{"formula": "6L MoSe2 (AbA/BcB/AbA/BcB/AbA/BcB)", "case": "sites lettered from the bottom, anions in capitals", "xc": "LDA", "remark": "not checked against measurements", "mean electrostatic potential at layer 2's atoms minus layer 1's (from the bottom) [mV]": -50.3, "mean electrostatic potential at layer 3's atoms minus layer 2's (from the bottom) [mV]": 61.4, "mean electrostatic potential at layer 4's atoms minus layer 3's (from the bottom) [mV]": -61.7, "mean electrostatic potential at layer 5's atoms minus layer 4's (from the bottom) [mV]": 62.0, "mean electrostatic potential at layer 6's atoms minus layer 5's (from the bottom) [mV]": -78.6}
{"formula": "isolated neutral He–V atom pair", "case": "lowest electronic state found, head-on collision, by centre-of-mass energy", "xc": "scalar-relativistic LDA", "remark": "not checked against measurements", "distance of closest approach (at 1 eV) [Å]": 1.421, "distance of closest approach (at 3 eV) [Å]": 1.252, "distance of closest approach (at 10 eV) [Å]": 1.032, "distance of closest approach (at 30 eV) [Å]": 0.796, "distance of closest approach (at 100 eV) [Å]": 0.542, "distance of closest approach (at 300 eV) [Å]": 0.3653}
{"formula": "an interstitial O2 molecule in amorphous In-Zn oxide (In:Zn = 5:1)", "case": "at a site beside a void where it rests at charge 0 as a triplet O2 molecule, with O bonded to no metal, and O bonded to no metal", "xc": "HSE06", "remark": "a learned potential made the glass; not checked against measurements, and a related check on crystals missed; one site in one model; includes a lasting rearrangement of the glass", "effective correlation energy U [eV]": 0.10}
{"formula": "dissociation of [VOF2(H2O)3]⁺ into [VOF2(OH)(H2O)2] and H⁺ in aqueous solution", "xc": "r2SCAN-D4/SMD//B3LYP-D4 with no outer waters and a literature proton hydration energy", "remark": "the same calculation in ωB97M-V/SMD missed its lab check; the method's mean absolute error on like measurements is 4.0 log units", "pKa at 25 °C": -10.9}
{"formula": "w-AlN with 25% Sc on the cation sublattice, ordered as complete columns parallel to c", "case": "stress-free, Al36Sc12N48 cell, single domain", "xc": "r2SCAN", "piezoelectric constant e33 [C/m²]": 2.13, "piezoelectric constant e31 [C/m²]": -0.69, "piezoelectric constant e15 [C/m²]": -0.26, "piezoelectric constant e31,f of a clamped film [C/m²]": -1.69}
{"formula": "isolated neutral Al–V atom pair", "case": "lowest electronic state found, head-on collision, by centre-of-mass energy", "xc": "scalar-relativistic CCSD(T)", "remark": "not checked against measurements", "distance of closest approach (at 1000 eV) [Å]": 0.430, "distance of closest approach (at 3000 eV) [Å]": 0.2788}
{"formula": "ionizing electron–Hf(SH)3 collision producing Hf(SH)2 + SH⁺ + 2e in the gas phase", "xc": "B2GP-PLYP-D3(BJ)//ωB97X-D3(BJ)", "remark": "not checked against measurements", "thermochemical threshold energy at 0 K [eV]": 14.19}
{"formula": "fluorinated α-Al2O3(0001) with 15.3×10¹⁴ F/cm²", "case": "reaction Al* + 3 F* + 2 HCl(g) → Al vacancy + AlFCl2(g) + 2 HF(g) at a top Al atom (originally bonded to 3 O and 3 F), 1.37 nm² cell", "xc": "ωB97M-V//r2SCAN+rVV10", "remark": "r2SCAN+rVV10 missed its lab check on which materials etch", "overall reaction energy per atom removed [eV]": 5.10}
{"formula": "reaction Ir(acac)(CO)2* → Ir(acac)(CO)* + CO* on Ir(211)", "case": "acac: acetylacetonate", "xc": "harmonic transition-state theory on r2SCAN+rVV10//rev-vdW-DF2", "remark": "the same calculation in rev-vdW-DF2 missed its lab check on barriers", "log10 of the forward rate constant in s⁻¹ (200 °C)": 12.7, "log10 of the forward rate constant in s⁻¹ (300 °C)": 12.7, "log10 of the forward rate constant in s⁻¹ (400 °C)": 12.7, "log10 of the backward rate constant in s⁻¹ (300 °C, per site at unit coverages)": 7.4, "log10 of the reaction probability per collision from the gas (300 °C)": 0.0}
{"formula": "RuAl(110) (clean surface)", "case": "Al atom (in C2H6Al; bonded to 2 C, and to 2 Ru of the surface) of reacted AlHMe2 (split into C2H6Al (on Ru) and H (on Ru)), coverage 1.00 per nm²", "xc": "r2SCAN ΔSCF on r2SCAN+rVV10 geometries", "remark": "not checked against measurements; other products may be lower", "core-level Al 2p3/2 binding-energy shift (relative to Al bonded to H and 2 C in gaseous AlHMe2, after adding the adsorbate-free surface's work function) [eV]": -2.42, "initial-state part of the Al 2p3/2 shift (relative to Al bonded to H and 2 C in gaseous AlHMe2, after adding the adsorbate-free surface's work function) [eV]": 0.84, "final-state (screening) part of the Al 2p3/2 shift (relative to Al bonded to H and 2 C in gaseous AlHMe2, after adding the adsorbate-free surface's work function) [eV]": -3.26}
{"formula": "gas-phase dissociation Rh(MeCp)(CO)2⁻ → Rh(CO)2 + MeCp⁻", "xc": "ωB97M-V//ωB97X-D3(BJ)", "remark": "not checked against measurements", "dissociation energy at 0 K [eV]": 2.52}
{"formula": "NiSi", "sg": "Pnma", "case": "slip by [010] on (001), between atomic planes 0.93 Å apart, axes b < a < c", "xc": "r2SCAN", "remark": "not checked against measurements", "unstable stacking fault energy (also relaxed sideways) [mJ/m²]": 1478, "fraction of the slip at the energy's maximum (also relaxed sideways)": 0.45}